As measured, BaTiS3 (hexagonal, P63cm) has a band gap of 0.3 eV (approximate value). Calculations on BaTiS₃ (Pnma) with HSE06 hybrid DFT yield a theoretical Eg of 0.70 eV.
Calculations on NiH₂F₆ (C2/c) with r2SCAN+U yield a V/N of 10.5 Å^3/atom.
Calculations on Bi₄TaO₈Cl (P4/mmm) with r2SCAN meta-GGA yield a theoretical hydrostatic deformation potential of the lowest direct gap (dE/d ln V) of 0.91 eV and a bulk modulus (K) of 86.0 GPa.
Calculations on BaCaAu2P2 (P-3m1) with r2SCAN meta-GGA yield a Drude plasma frequency of 1.05 eV, a Fermi velocity vF (rms) of 3.43 ×10⁵ m/s, a ρ·λ of 180 ×10⁻¹⁶ Ω m², a minimum plasma frequency of 0.63 eV, a maximum Drude plasma frequency of 1.21 eV and a ρ0λ along the best axis of 150 ×10⁻¹⁶ Ω m².